Calculated properties

Within DFT (r2SCAN), LaCu₂Au (Cmcm) is found to have a nearest neighbours (Cu–Cu) of 2.45 Å, a nearest neighbours (Cu–Au) of 2.71 Å and a nearest neighbours (La–Au) of 3.06 Å. Within r²SCAN+rVV10, potassium hexachloroniobate(IV) (K₂NbCl₆) (P4/mnc) is found to have a quadrupole coupling size (Nb) of 99.6 MHz and a highest NQR line (Nb) of 16.5 MHz. C₂₂H₁₆N₂O₁₂ (P1̄) was studied in r²SCAN+rVV10, where its volume equals 9 Å³ per atom. Within DFT (r2SCAN), MgGa2S4 (P-42m) is found to have a mean Bader basin volume (Mg) of 6.4 Å³, a mean Bader basin volume (Ga) of 12.5 Å³ and a mean Bader basin volume (S) of 30.6 Å³.